[transition-state theory on r²SCAN+rVV10] Cu (111), bare, reaction pyridine → C5H4N* + H* (by C-H scission), A = 0.88 nm², P = 10 Pa (remark: this method missed its lab check on sticking probabilities): Arrhenius activation energy of the reaction from the adsorbed state (250 °C) = 0.90 eV, log10 of the prefactor of the reaction from the adsorbed state in s⁻¹ (250 °C) = 12.6, log10 of the rate constant of the reaction from the adsorbed state in s⁻¹ (250 °C) = 3.9, log10 of the reverse rate constant in s⁻¹ (250 °C) = 5.2, log10 of the reaction probability per collision (250 °C) = -4.2